r2SCAN predicts that an In atom (bonded to 4 O and 1 H; to 5 O without the defect; 2.32 Å from the defect) at an O vacancy holding one H (charge +1; as H on metal; the missing O was bonded to 2 In and 1 Ga; nearest metals Ga at 1.9 Å, In at 2.3 Å, In at 2.6 Å, Zn at 2.8 Å and In at 3.1 Å) in a-InGaZnO4 obtained at a quenching rate of 270 K ps⁻¹ (remark: such values missed their lab check, which had only other elements; a learned potential made the glass) has a C_Q(¹¹⁵In) of 425 MHz and an asymmetry parameter η of the electric field gradient tensor of 0.35.